DFT results

Crystal; Case; Theory; Remark; Result
gaseous MoI2⁻; sextet, anion of: molybdenum diiodide; ωB97X-D3(BJ); -; "Hirshfeld charge on the Mo atom -0.01 e; Hirshfeld charge on each I atom -0.49 e; Hirshfeld spin population on the Mo atom 4.66; Hirshfeld spin population on each I atom 0.17"
gaseous Mo(cod)(CO)⁺; doublet, cation of: carbonyl(1,5-cyclooctadiene)molybdenum; ωB97X-D3(BJ); -; "Hirshfeld charge on the Mo atom 0.71 e; Hirshfeld charge on the 1,5-cyclooctadiene ligand 0.30 e; Hirshfeld charge on the carbonyl ligand 0.00 e; Hirshfeld spin population on the Mo atom 0.95; Hirshfeld spin population on the 1,5-cyclooctadiene ligand 0.05; Hirshfeld spin population on the carbonyl ligand 0.00"
gaseous Mo(NtBu)2(NH2)⁺; singlet, cation of: amidobis(tert-butylimido)molybdenum; ωB97X-D3(BJ); -; "Hirshfeld charge on the Mo atom 0.97 e; Hirshfeld charge on each tert-butylimido ligand 0.02 e; Hirshfeld charge on the amido ligand 0.00 e"
gaseous MoO2Cl2(py)⁻; doublet, anion of: dichlorodioxo(pyridine)molybdenum; ωB97X-D3(BJ); -; "Hirshfeld charge on the Mo atom 0.64 e; Hirshfeld charge on each O atom -0.47 e; least positive Hirshfeld charge on one Cl atom -0.41 e; most positive Hirshfeld charge on one Cl atom -0.38 e; Hirshfeld charge on the pyridine ligand 0.08 e; Hirshfeld spin population on the Mo atom 0.74"
gaseous Mo(C6H6)(CO)⁻; doublet, anion of: (benzene)(carbonyl)molybdenum; ωB97X-D3(BJ); -; "Hirshfeld charge on the Mo atom 0.25 e; Hirshfeld charge on the benzene ligand -0.78 e; Hirshfeld charge on the carbonyl ligand -0.47 e; Hirshfeld spin population on the Mo atom 0.52; Hirshfeld spin population on the benzene ligand 0.06; Hirshfeld spin population on the carbonyl ligand 0.42"
gaseous Mo(PH3)⁻; sextet, anion of: (phosphine)molybdenum; ωB97X-D3(BJ); the ion is at best metastable; "Hirshfeld charge on the Mo atom -0.88 e; Hirshfeld charge on the phosphine ligand -0.12 e; Hirshfeld spin population on the Mo atom 4.72; Hirshfeld spin population on the phosphine ligand 0.28"
gaseous MoCl2(CO); name: carbonyldichloromolybdenum; ωB97X-D3(BJ); a ground state's spin is unsure; "Hirshfeld charge on the Mo atom 0.52 e; Hirshfeld charge on each Cl atom -0.28 e; Hirshfeld charge on the carbonyl ligand 0.04 e; Hirshfeld spin population on the Mo atom 3.21; Hirshfeld spin population on each Cl atom 0.17; Hirshfeld spin population on the carbonyl ligand 0.43"
gaseous MoBr2(CO)2⁺; doublet, cation of: dibromodicarbonylmolybdenum; ωB97X-D3(BJ); -; "Hirshfeld charge on the Mo atom 0.58 e; Hirshfeld charge on each Br atom 0.05 e; least positive Hirshfeld charge on one carbonyl ligand 0.15 e; most positive Hirshfeld charge on one carbonyl ligand 0.17 e; Hirshfeld spin population on the Mo atom 0.69; Hirshfeld spin population on each Br atom 0.12"
gaseous MoH4⁻; quartet, anion of: molybdenum tetrahydride; ωB97X-D3(BJ); -; "Hirshfeld charge on the Mo atom 0.00 e; Hirshfeld charge on each H atom -0.25 e; Hirshfeld spin population on the Mo atom 2.86; Hirshfeld spin population on each H atom 0.04"
gaseous MoO(OH); name: hydroxooxomolybdenum; ωB97X-D3(BJ); -; "Hirshfeld charge on the Mo atom 0.60 e; Hirshfeld charge on the lone O on the central Mo -0.39 e; Hirshfeld charge on the hydroxo ligand -0.21 e; Hirshfeld spin population on the Mo atom 2.92; Hirshfeld spin population on the lone O on the central Mo 0.02; Hirshfeld spin population on the hydroxo ligand 0.06"
gaseous Mo(C6H6)(CO)2; name: (benzene)dicarbonylmolybdenum; ωB97X-D3(BJ); -; "Hirshfeld charge on the Mo atom 0.32 e; Hirshfeld charge on the benzene ligand -0.02 e; Hirshfeld charge on each carbonyl ligand -0.15 e"
gaseous Mo(NtBu)2Cl2⁺; doublet, cation of: bis(tert-butylimido)dichloromolybdenum; ωB97X-D3(BJ); -; "Hirshfeld charge on the Mo atom 0.79 e; Hirshfeld charge on each tert-butylimido ligand 0.21 e; Hirshfeld charge on each Cl atom -0.11 e; Hirshfeld spin population on the Mo atom -0.24; Hirshfeld spin population on each tert-butylimido ligand 0.63; Hirshfeld spin population on each Cl atom -0.01"